Calculated properties

Crystal	Symmetry	Case	Method	Median free path (heat carriers) [nm]	Median speed (heat carriers) [km/s]	Median lifetime (heat carriers) [ps]
orthorhombic Sr2InGaO5	Cmc2_1	at T = 600 K	DFT (r2SCAN)	9.8	2.6	3.2
Ca6TeSe5	C2/m	at 300 K	r²SCAN+rVV10	48	2.5	18
orthorhombic Gd3FeO6	Cmc2_1	at T = 300 K	r²SCAN+U	60	2.7	19
double perovskite calcium magnesium tungstate	-	at T = 600 K	DFT (r2SCAN)	15	3.3	3.8
Pb4ZrTi3O12	I4mm	at 300 K	DFT (r2SCAN)	6.8	2.4	4.4
cubic Ba2MgSeO6	Fm-3m	at T = 300 K	DFT (r2SCAN)	69	3.6	14
SnGe3Te4	R3m	at 300 K	r²SCAN+rVV10	10	1.5	7.3
double perovskite Ca2InNbO6	-	at T = 600 K	DFT (r2SCAN)	16	3.5	3.2
rhombohedral HfH2Te	R3m	at T = 300 K	DFT (r2SCAN)	28	2.3	9.9
orthorhombic GeAsSe	Pnna	at T = 600 K	r²SCAN+rVV10	22	1.7	12
La2SiO4Te	Pbcm	at 600 K	DFT (r2SCAN)	5.1	2.0	3.2
rhombohedral CdGa4Sb4Se	R3m	at T = 300 K	r²SCAN+rVV10	110	2.0	58